formula	case	functional	remark	result
α-cristobalite SiO2(101) with 4.9 single silanols per nm²	loss peak (mostly the O-H stretch of OH bonded to Ge) in the infrared difference spectrum (after less before, reacting groups only, field normal to the surface, 20 cm-1 line width) of the step Ge-O-H* + Hf(NMe2)4 → Ge-O-Hf(NMe2)3* + HNMe2 (earlier: GeCl4 binds at O-H and loses Cl as HCl, then H2O replaces the grafted group's Cl with OH, releasing HCl (three times)), 1.6 nm² cell	r2SCAN+rVV10	not checked against measurements; the product may have lower forms	infrared intensity lost (per cell, as that of one line of the same height) 62 km/mol
aluminium nitride	Ge_Al–Li_Al complex, charge +1, spin 1, about C1 symmetry, nucleus: Al with 4 N at 1.86 to 1.89 Å, 1.89 Å from the atom with the most spin	r2SCAN on HSE06 geometries	the ground state is unsure; the isotropic part lacks core polarization	isotropic ²⁷Al hyperfine coupling a -13.7 MHz; axial ²⁷Al hyperfine coupling b (A∥ = a + 2b) 0.38 MHz
complex of MoO(SiHCl2)F3 with HF resulting from gas-phase silyl group transfer between MoOF4 and SiH2Cl2	singlet	ωB97X-D3(BJ)	-	Mo-F distance (bond that the reaction breaks) 2.49 Å; Mo-F Mayer bond order (bond that the reaction breaks) 0.22; H-Si distance (bond that the reaction breaks) 2.87 Å; H-Si Mayer bond order (bond that the reaction breaks) 0.00; Mo-Si distance (bond that the reaction forms) 2.57 Å; Mo-Si Mayer bond order (bond that the reaction forms) 0.88
a-InGaO (In:Ga = 1:1)	O atom (of a hydroxyl; neighbours In at 2.11 Å (which has 5 O), In at 2.12 Å (6 O); H at 0.973 Å; 0.97 Å from the defect) at interstitial H (charge +1; as a hydroxyl; nearest metals In at 2.7 Å, In at 2.7 Å, In at 2.8 Å, Ga at 3.0 Å and Ga at 3.4 Å), 1 eV broadening, energy scale calibrated to ZnO's measured peak	r2SCAN with half a core hole	such values missed their lab check; a learned potential made the glass	onset of the O K-edge absorption (where the cross-section reaches 0.25 Mb) 533.18 eV; centroid of the O K-edge absorption (over 528 to 548 eV) 540.13 eV; peak energy of the O K-edge absorption (1st of 2 peaks) 534.5 eV; peak energy of the O K-edge absorption (2nd of 2 peaks) 540.2 eV